First-principles data

[RPBE] Mn substituting for Si at the Σ3 (112)[1-10] symmetric tilt grain boundary in fluorite CoSi2, 0.96 solute atoms per nm² (remark: not checked against measurements): segregation energy at the most favorable site relative to the corresponding bulk CoSi2 site, negative if segregating = -0.72 eV